Computed values

With transition-state theory on optB88-vdW//r2SCAN+rVV10, we obtain for the reaction HfCp2Me2 → Hf(C5H5)2Me* + Me* (HfCp2Me2 = bis(cyclopentadienyl)dimethylhafnium) on clean W(110) surface (1.13 nm² cell, gas at 10 Pa) (remark: r2SCAN+rVV10 missed its lab check on sticking probabilities; the adsorbed molecule has a nearly broken bond; the product can fall back, so it assumes a further step that takes 1 s) a log10 of net reaction events per site per second at 150 °C, disregarding competing reactions of -10.3, a log10 of net reaction events per site per second at 250 °C, disregarding competing reactions of -8.1, a log10 of net reaction events per site per second at 350 °C, disregarding competing reactions of -6.7 and a log10 of net reaction events per site per second at 450 °C, disregarding competing reactions of -5.6. Calculations on the reaction [C2F3O2]* + HfCl4 → Cl* + [C2F3O2]HfCl3 at a full inhibitor layer of CF3COOH (bound by CF3COOH + NH2* → C2O2F3* + NH3; 3.4 per nm²), less one molecule per cell, on a-Si$_3$N$_4$ slab terminated by NH$_2$ (4.3 nm⁻²) and NH (4.3 nm⁻²) (1.16 nm² cell, gas at 10 Pa) with transition-state theory on ωB97M-V//r2SCAN+rVV10 (remark: not checked against measurements; its edge-sharing tetrahedra may be unusually reactive; one patch of a glass that a learned potential made; the slab has a lower form; with estimated vibrations) yield a log10 of net reaction events per site per second at 150 °C, disregarding competing reactions of -11.6, a log10 of net reaction events per site per second at 250 °C, disregarding competing reactions of -9.3 and a log10 of net reaction events per site per second at 350 °C, disregarding competing reactions of -8.0. Calculations on the reaction [C4H12NSi]* + Mo(PhEt)2 → [C4H12NSi]Mo(PhEt)* + PhEt (Mo(PhEt)2 = bis(ethylbenzene)molybdenum) at a full inhibitor layer of bis(dimethylamino)dimethylsilane (bound by SiMe2(NMe2)2 + H* → SiC4H12N* + C2H7N; 2.1 per nm²) on amorphous SiO$_2$ surface with an OH density of 4.1 nm⁻² (1.45 nm² cell, gas at 10 Pa) with transition-state theory on ωB97M-V//r2SCAN+rVV10 (remark: not checked against measurements; from a constrained structure, not a true saddle; one patch of a glass that a learned potential made; the slab has a lower form; with estimated vibrations) yield a log10 of net reaction events per site per second at 150 °C, disregarding competing reactions of -17.4, a log10 of net reaction events per site per second at 250 °C, disregarding competing reactions of -14.2 and a log10 of net reaction events per site per second at 350 °C, disregarding competing reactions of -12.2. Calculations on the reaction O-H* + Hf(NEtMe)4 → O-Hf(NEtMe)3* + HNEtMe (Hf(NEtMe)4 = tetrakis(ethylmethylamido)hafnium) at a full inhibitor layer of acetylacetone (enol) (bound by Hacac + OH* → C5H7O2* + H2O; 3.3 per nm²) on amorphous HfO$_2$ surface with an OH density of 6.7 nm⁻² (1.19 nm² cell, gas at 10 Pa) with transition-state theory on HSE06-D3(BJ)//r2SCAN+rVV10 (remark: not checked against measurements; a surface atom is drawn up, over an unknown barrier; an unconfirmed saddle; crowded by its periodic images; one patch of a glass that a learned potential made; with estimated vibrations) yield a log10 of net reaction events per site per second at 150 °C, disregarding competing reactions of -23.0, a log10 of net reaction events per site per second at 250 °C, disregarding competing reactions of -20.0 and a log10 of net reaction events per site per second at 350 °C, disregarding competing reactions of -17.9. With transition-state theory on HSE06-D3(BJ)//r2SCAN+rVV10, we obtain for the reaction O-H* + MoO2Cl2 → O-MoO2Cl* + HCl at a full inhibitor layer of hexafluoroacetylacetone (enol) (bound by Hhfac + OH* → C5HO2F6* + H2O; 2.7 per nm²), less one molecule per cell, on amorphous Al$_2$O$_3$ surface with an OH density of 7.2 nm⁻² (1.11 nm² cell, gas at 10 Pa) (remark: not checked against measurements; one patch of a glass that a learned potential made; the slab has a lower form; with estimated vibrations) a log10 of net reaction events per site per second at 250 °C, disregarding competing reactions of -2.9, a log10 of net reaction events per site per second at 400 °C, disregarding competing reactions of -2.8 and a log10 of net reaction events per site per second at 550 °C, disregarding competing reactions of -2.7. Calculations on the reaction Si-H* + HfCpCl3 → Si-Cl* + HfH(C5H5)Cl2 (HfCpCl3 = trichloro(cyclopentadienyl)hafnium) on Si(100)-(2×1), with one H on each dimer atom (1.18 nm² cell, gas at 10 Pa) with transition-state theory on rev-vdW-DF2//r2SCAN+rVV10 (remark: this method missed its lab check on sticking probabilities) yield a log10 of net reaction events per site per second at 150 °C, disregarding competing reactions of -10.6, a log10 of net reaction events per site per second at 250 °C, disregarding competing reactions of -8.9, a log10 of net reaction events per site per second at 350 °C, disregarding competing reactions of -7.7 and a log10 of net reaction events per site per second at 450 °C, disregarding competing reactions of -6.9. With transition-state theory on rev-vdW-DF2//r2SCAN+rVV10, we obtain for the reaction MoO2Cl2 → MoO2Cl* + Cl* at a full inhibitor layer of hexamethyldisilazane (bound by SiMe3(NHSiMe3) → SiC3H10N* + SiC3H9*; 1.3 per nm²) on clean Mo(110) surface (1.54 nm² cell, gas at 10 Pa) (remark: not checked against measurements; an unconfirmed saddle; the adsorbed precursor is ionized, so this holds only at about one per cell; the inhibitors move aside, over an unknown barrier; with estimated vibrations) a log10 of net reaction events per site per second at 250 °C, disregarding competing reactions of 4.2, a log10 of net reaction events per site per second at 400 °C, disregarding competing reactions of 4.2 and a log10 of net reaction events per site per second at 550 °C, disregarding competing reactions of 4.1. With transition-state theory on r2SCAN+rVV10, we obtain for the reaction [C2H3O2]H* + Ru(EtCp)2 → [C2H3O2]Ru(EtCp)* + EtCpH (Ru(EtCp)2 = bis(ethylcyclopentadienyl)ruthenium) at a full inhibitor layer of acetic acid (bound by AcOH + OH* → C2H3O2* + H2O; 3.9 per nm²) on amorphous Ta2O5 with 4.7 OH per nm² (1.27 nm² cell, gas at 10 Pa) (remark: not checked against measurements; one patch of a glass that a learned potential made; the reference layer relaxed to a lower form; the slab has a lower form; with estimated vibrations) a log10 of net reaction events per site per second at 150 °C, disregarding competing reactions of -11.4, a log10 of net reaction events per site per second at 250 °C, disregarding competing reactions of -9.3 and a log10 of net reaction events per site per second at 350 °C, disregarding competing reactions of -7.8. Calculations on the reaction MoCl4* + H2 → MoHCl3* + HCl on Cu2O(100) with 5.6 bridging OH per nm² (a model of copper's native oxide), carrying the product of O-H* + MoCl5 → O-MoCl4* + HCl (1.43 nm² cell, gas at 10 Pa) with transition-state theory on r2SCAN+rVV10 (remark: not checked against measurements; a lower path may exist) yield a log10 of net reaction events per site per second at 150 °C, disregarding competing reactions of -11.2, a log10 of net reaction events per site per second at 250 °C, disregarding competing reactions of -8.3, a log10 of net reaction events per site per second at 350 °C, disregarding competing reactions of -6.5 and a log10 of net reaction events per site per second at 450 °C, disregarding competing reactions of -5.2. Calculations on the reaction Ru(tmm)(CO)3 → Ru(tmm)(CO)2* + CO (Ru(tmm)(CO)3 = tricarbonyl(trimethylenemethane)ruthenium) on amorphous TiO$_2$ surface with an OH density of 4.1 nm⁻² (1.46 nm² cell, gas at 10 Pa) with transition-state theory on rev-vdW-DF2//r2SCAN+rVV10 (remark: this method missed its lab check on sticking probabilities; a lower path may exist; one patch of a glass that a learned potential made; with estimated vibrations) yield a log10 of net reaction events per site per second at 150 °C, disregarding competing reactions of -14.0, a log10 of net reaction events per site per second at 250 °C, disregarding competing reactions of -11.5, a log10 of net reaction events per site per second at 350 °C, disregarding competing reactions of -9.8 and a log10 of net reaction events per site per second at 450 °C, disregarding competing reactions of -8.5. Calculations on the reaction [C5H4N]* + HfI4 → I* + [C5H4N]HfI3* at a full inhibitor layer of pyridine (bound by pyridine → C5H4N* + ½ H2; 4.7 per nm²) on clean Cu(111) surface (1.48 nm² cell, gas at 10 Pa) with transition-state theory on rev-vdW-DF2//r2SCAN+rVV10 (remark: not checked against measurements; a higher saddle may lie on the way; a surface atom is drawn up, over an unknown barrier; from a constrained structure, not a true saddle; the product can fall back, so it assumes a further step that takes 1 s; with estimated vibrations) yield a log10 of net reaction events per site per second at 150 °C, disregarding competing reactions of -28.1, a log10 of net reaction events per site per second at 250 °C, disregarding competing reactions of -23.6 and a log10 of net reaction events per site per second at 350 °C, disregarding competing reactions of -21.9. With transition-state theory on r2SCAN+rVV10, we obtain for the reaction HfCp2Cl2 → Hf(C5H5)2Cl* + Cl* (HfCp2Cl2 = dichlorobis(cyclopentadienyl)hafnium) on clean TiN(100) surface (1.16 nm² cell, gas at 10 Pa) (remark: this method missed its lab check on sticking probabilities; the product can fall back, so it assumes a further step that takes 1 s) a log10 of net reaction events per site per second at 150 °C, disregarding competing reactions of -3.0, a log10 of net reaction events per site per second at 250 °C, disregarding competing reactions of -3.7, a log10 of net reaction events per site per second at 350 °C, disregarding competing reactions of -5.3 and a log10 of net reaction events per site per second at 450 °C, disregarding competing reactions of -6.4. With transition-state theory on r2SCAN+rVV10, we obtain for the reaction HfCp(OMe)3 → C8H13HfO3* + H* (by C-H scission; HfCp(OMe)3 = (cyclopentadienyl)trimethoxohafnium) at a full inhibitor layer of butanethiol (bound by BuSH → C4H9S* + ½ H2; 5.7 per nm²) on clean Ru(0001) surface (1.57 nm² cell, gas at 10 Pa) (remark: not checked against measurements; from a constrained structure, not a true saddle; the final products' energy is unknown; the inhibitors move aside, over an unknown barrier; with estimated vibrations) a log10 of net reaction events per site per second at 150 °C, disregarding competing reactions of -46.7, a log10 of net reaction events per site per second at 250 °C, disregarding competing reactions of -38.9 and a log10 of net reaction events per site per second at 350 °C, disregarding competing reactions of -33.6. With transition-state theory on rev-vdW-DF2//r2SCAN+rVV10, we obtain for the reaction O-H* + MoO2Cl2 → O-MoO2Cl* + HCl at a full inhibitor layer of butanethiol (bound by BuSH + OH* → C4H9S* + H2O; 4.1 per nm²), less one molecule per cell, on amorphous MoO$_3$ slab with a surface OH density of 4.1 per nm², modeling the native oxide on molybdenum (1.46 nm² cell, gas at 10 Pa) (remark: not checked against measurements; one patch of a glass that a learned potential made; with estimated vibrations) a log10 of net reaction events per site per second at 250 °C, disregarding competing reactions of -0.6, a log10 of net reaction events per site per second at 400 °C, disregarding competing reactions of -0.5 and a log10 of net reaction events per site per second at 550 °C, disregarding competing reactions of -0.4. With transition-state theory on rev-vdW-DF2//r2SCAN+rVV10, we obtain for the reaction N-H* + Si(nPr)(OMe)3 → N-Si(nPr)(OMe)2* + MeOH (Si(nPr)(OMe)3 = trimethoxy(propyl)silane) on AlN(0001) with 3/4 ML NH$_2$ and 1/4 ML NH$_3$ on the top-layer Al atoms (1.00 nm² cell, gas at 10 Pa) (remark: this method missed its lab check on sticking probabilities; a higher saddle may lie on the way; the polar slab has an unscreened field) a log10 of net reaction events per site per second at 150 °C, disregarding competing reactions of -16.2, a log10 of net reaction events per site per second at 250 °C, disregarding competing reactions of -14.0, a log10 of net reaction events per site per second at 350 °C, disregarding competing reactions of -12.5 and a log10 of net reaction events per site per second at 450 °C, disregarding competing reactions of -11.4.